DFT results

Crystal	Space group	Functional	Remark	Net magnetic moment [μB/atom]
InC₂	P4₂/mmc, tetragonal	r²SCAN+rVV10	-	0.00
YAu₂InSe₅	P2₁/m, monoclinic	r²SCAN+rVV10	-	0.00
V4Si	R32	DFT-r2SCAN	-	0.00
Co3B2	Cmc21	DFT-r2SCAN	the magnetic order is undecided	0.50
Ca₅P₃	P6₃/mcm, hexagonal	r²SCAN+rVV10	the magnetic order is undecided	0.12
Y₂Pt₂Te₅	C2/m, monoclinic	r²SCAN+rVV10	-	0.00
NbGe3	P-1	DFT-r2SCAN	-	0.00
CuMnO₃	Imm2, orthorhombic	r²SCAN+U	-	0.40
LaP2O6F	P-1	r²SCAN+rVV10	-	0.00
CuNiGaS₃	C222₁, orthorhombic	DFT-r2SCAN	-	0.00
SrSc2TiS6	P21/c	DFT-r2SCAN	-	0.00
Fe(OH)₃·H₂O	R3, rhombohedral	r²SCAN+U+rVV10	the magnetic order is undecided	0.17
GeC	R3̄m, rhombohedral	r²SCAN+rVV10	-	0.00
YGa₃O₆	P2/c, monoclinic	DFT-r2SCAN	-	0.00
Fe₂SiO₄	I4̄2d, tetragonal	r²SCAN+U	-	0.00
Ti₂Ni₃As₄	P6₃mc, hexagonal	r²SCAN+rVV10	-	0.00
BaGa₂GeTe₅	I4̄, tetragonal	DFT-r2SCAN	-	0.00
InMo₃F₁₂	P2₁/c, monoclinic	DFT-r2SCAN	-	0.00
RuPoBr₆	P1̄, triclinic	HSE06+D3	the magnetic order is undecided	0.00
Ti6GaC	R-3	DFT-r2SCAN	the magnetic order is undecided	0.13
GeSi2N4	R-3m	DFT-r2SCAN	-	0.00
Si5C2F12	P-43m	rev-vdW-DF2	-	0.00
Y₃RuSb₆	P2₁, monoclinic	r²SCAN+rVV10	-	0.00
BiPtAlSe4	C2/m	r²SCAN+rVV10	-	0.00